According to PBEsol+D3(BJ), an InGaP2(100) slab (space group Pmn21, no. 31) (6.0 Å film) has a conduction band minimum below the vacuum level of 4.70 eV.

At the HSE06 hybrid DFT level, a sheet of Hf3ZrSe8 (space group P2/m) (2 layers) shows a conduction band minimum below the vacuum level of 4.91 eV.

According to DFT (PBE), an Al2NP(11-20) slab (space group P3m1, no. 156) (3.5 Å film) has a conduction band minimum below the vacuum level of 3.07 eV.

At the HSE06@PBE level, a GaAl2PAs2(010) slab (space group Imm2, no. 44) (12.0 Å film) shows a conduction band minimum below the vacuum level of 3.87 eV.

At the DFT (PBE) level, a CoNbO4(100) slab (space group C2/m, no. 12) (11.5 Å film) shows a conduction band minimum below the vacuum level of 6.67 eV.

According to revPBE, a two-dimensional crystal of ZrSn2S6 has a conduction band minimum below the vacuum level of 5.62 eV.

At the r2SCAN+D3(BJ) level, a sheet of orthorhombic Sb2Se3 (space group Pnma) (2 layers) shows a conduction band minimum below the vacuum level of 4.23 eV. As measured, Sb2Se3 (Pnma) has an electron affinity of 4.15 eV.

At the DFT (PBE) level, a Sc2AlN3(100) slab (space group Cmc21, no. 36) (16.0 Å film) shows a conduction band minimum below the vacuum level of 1.83 eV.